First-principles data

Task: estimate the vdW-DF-cx result for B substituting for C in CaLa2CBi [P4/mmm] (16.7% B).
Answer: density of states within about 0.4 eV of the Fermi level 0.570 states/eV per atom